According to DFT (r2SCAN), TiNi3Pt [Cm] has a mean bond length at the Ni site for 12-fold coordination of 2.588 Å and a mean bond length at the Pt site for 12-fold coordination of 2.607 Å.
According to DFT (r2SCAN), V2NiPt2Pd [Pmm2] has a mean bond length at the Ni site for 12-fold coordination of 2.629 Å.